rVV10+SOC gives a neutral Ir vacancy in YTiIr2Al (I-4m2) (25-atom cell) an average DOS within approximately ±0.4 eV of the Fermi level of 0.793 states/eV per atom.

r²SCAN+rVV10 predicts that a (110) slab of Sr4Mg3Al (P4/mmm, tetragonal) (8.6 Å thin film) (remark: doubtful: it includes the strain energy of another functional's geometry) has a surface energy per unit area of 0.64 J m-2.